{"formula": "HfO2(-111) (monoclinic, hydroxylated, 2.3 terminal OH nm⁻² + 2.3 bridging OH nm⁻²)", "case": "O atom (in C5CrO5; bonded to C; O-C 1.14 Å; one of 2 alike) of the adsorbed product of the step Cr(CO)6 → Cr(CO)5* + CO, at a coverage of 0.76/nm²", "xc": "r2SCAN on r2SCAN+rVV10 geometries", "remark": "the product may have lower forms; less sure, as electrons probably drifted into a level that the hole pulls down", "Q_Bader of O (final state, incl. core-hole charge) [e]": -0.68, "change in adsorbate Bader electron population from the ground state to the core-hole state (overestimates electron transfer)": 0.14}
{"formula": "La2O3(0001) (hexagonal phase, clean surface)", "case": "surface O atom (bonded to O and 4 La; 2.2 Å below the adsorbate-free surface's top heavy atom) beside reacted ClF3 (split into ClF (on La) and 2 × F (on La)), at a coverage of 0.83/nm²", "xc": "r2SCAN on r2SCAN+rVV10 geometries", "remark": "other products may be lower", "Bader effective charge of oxygen in the ground state [e]": -0.77}